1. F6OsRb2 in P-3m1, No. 164, neutral Cu interstitial (Cu_i), 27-atom cell: DFT-r2SCAN largest atomic shift in the host crystal 0.116 angstrom